First-principles data

- Y2PdGa (space group P4/mmm), (110) surface, 9.9 Å film: HISS work function 3.4 eV
- tetragonal Ca2Ir4Ga3Al (space group P-4m2, no. 115), zinc replacing gallium (4-fold site), 1 of 12 replaced: GAM density of states within about 0.4 eV of the Fermi level 0.407 states/eV per atom
- tetragonal TiAl3N4 (space group I4/mmm, no. 139), neutral aluminum on the titanium site, 40-atom supercell: r²SCAN density of states within about 0.4 eV of the Fermi level 0.232 states/eV per atom
- tetragonal BeCdSn2As4 (space group I-4, no. 82), (100) surface, 11.6 Å thick: r2SCAN+rVV10 (remark: doubtful: it includes the strain energy of another functional's geometry) surface energy 0.9 J/m2
- monoclinic Nb6Si5 (space group C2/c, no. 15), neutral silicon monovacancy (next to 8 Nb and 2 Si), 44-atom supercell: PBEsol density of states within about 0.4 eV of the Fermi level 0.553 states/eV per atom
- orthorhombic Ga2BN3 (space group Amm2, no. 38): r2SCAN+rVV10 mean electron effective mass 0.41 m_e
- orthorhombic TaWMo4RuIr (space group Pmm2, no. 25): HSE06 volume 15 Å³/atom
- cubic Fe7Pt (space group Im-3m, no. 229), neutral nitrogen interstitial, 32-atom cell, Pt-rich growth conditions: r²SCAN formation energy 0.5 eV
- rhombohedral V3Mo2 (space group R-3m, no. 166), neutral vanadium on the molybdenum site, 35-atom cell, Mo-rich growth conditions: r2SCAN+SOC (remark: doubtful: it includes the strain energy of another functional's geometry) formation energy 0.5 eV
- triclinic RbLiH2Br3Cl (space group P1, no. 1): PBEsol mean distance from Br to its nearest neighbour 1.750 Å
- monoclinic ScAlTa2O8 (space group P2/m, no. 10), neutral oxygen monovacancy (next to 1 Al and 2 Ta), 24-atom supercell: MN12-L computed gap between filled and empty levels 1.428 eV
- tetragonal MgSn3O4 (space group I4mm, no. 107), freestanding sheet, 1-layer: rev-vdW-DF2 (remark: doubtful) ionization energy 3.6 eV
- tetragonal Hf5In3 (space group P4/mmm, no. 123), (110) surface, 4.3 Å thick: PBEsol surface energy 1.6 J/m2
- tetragonal Ag4Sn (space group I4/m, no. 87): HSE06 elastic constant C33 101.2 GPa, elastic constant C44 37.25 GPa, Poisson's ratio (Hill average) 0.371, longitudinal speed of sound in a polycrystal 3.413 km/s, transverse speed of sound in a polycrystal 1.544 km/s, elastic Debye temperature 195.1 K
- In5P2Sb3 (space group Imm2): r²SCAN (remark: doubtful: the gap is so narrow that the bands may be crossed or inverted) computed band gap 0.0 eV
- tetragonal Sr2PoS (space group P4/mmm, no. 123): RS-DDH computed band gap 2.9 eV